First-principles data

With rev-vdW-DF2, we obtain for SiH2 on the (111) surface of iridium a shortest bond from adsorbate Si to surface Ir of 2.38 Å and a Si-H bond length within the adsorbate of 1.50 Å.